Simulation summary

r²SCAN predicts that RuCu3Al6 [P3m1] has a density of electronic states g(E) within roughly 0.2 eV on either side of the Fermi level of 0.194 states/eV per atom. r²SCAN gives Mg2PdH4 [I4/mmm] a formation energy per atom of -0.25 eV/atom. rSCAN predicts that MgHgZn3S5 [Imm2] (on the lattice of MgHgZn3Se5) has an orientationally averaged effective hole mass (harmonic average) of 0.477 m0. HSE06 gives AgPd$_3$AuNi [P$\bar{6}$m2, no. 187] a density of electronic states g(E) within roughly 0.2 eV on either side of the Fermi level of 0.262 states/eV per atom, a DOS spin polarization near E$_F$ of -2.59 % and a largest on-site spin moment of 0.995 μB. PBEsol gives TiNi2 [Fd-3m] (on the lattice of TiMo2) an avg. NN distance r$_{NN}$ of 2.744 angstrom and a ⟨d⟩ from the Ni site to its 6 NNs of 2.595 angstrom. PBEsol+DMFT predicts that Tl$_2$VF$_4$ [I4/mmm, no. 139] (-1% biaxial strain in the (110) plane) has a largest screened d-shell local moment in the paramagnetic phase of 2.957 μB and a largest instantaneous d-shell moment m$_{inst}$ of 2.998 μB. PBEsol+DMFT predicts that Ni$_6$CrAs [P4/mmm, no. 123] has a largest screened d-shell local moment in the paramagnetic phase of 2.921 μB and a largest instantaneous d-shell moment m$_{inst}$ of 3.334 μB. PET-OMAD-S (machine-learned potential) gives A15 IrMo$_3$ a formation energy per atom of -0.10 eV/atom. r²SCAN gives Ga$_3$NiLa [I4mm, no. 107] (-0.75% uniaxial strain along [001]) an average volume per atom of 18.6 Å3/atom. rVV10 gives C$_3$H$_9$In [P4$_2$/n, no. 86] a wavenumber of the lowest-lying optical phonon at the Brillouin zone centre (negative if imaginary) of -100.0 1/cm. GW (G0W0 from HSE06) predicts that CH$_3$SiNO [Pnma, no. 62] (at 2 GPa) has a theoretical lowest direct bandgap of 9.087 eV. PET-OMAD-S (machine-learned potential) gives SnAuSb [P3m1, no. 156] (remark: without LO-TO splitting) a highest phonon wavenumber at q = 0 (without LO–TO splitting) of 132 1/cm.